DFT results

At the rev-vdW-DF2 level, a bilayer of α-In2Se3 (fourfold side down) on α-In2Se3 (fourfold side up) sliding from AcBbA BcCaB to AcBbA CaAbC stacking (sites lettered from the bottom, anions in capitals) (remark: not checked against measurements; a layer's own planes slip at some shifts, so it may keep its form only by symmetry; sensitive to the choice of valence shells) shows a formation energy of a shear domain wall within the FK model of 0.632 eV/nm, an E<sub>DW</sub> (tensile wall, FK model) of 1.141 eV/nm and a domain wall width w<sub>tensile</sub> (FK model) of 6.29 nm.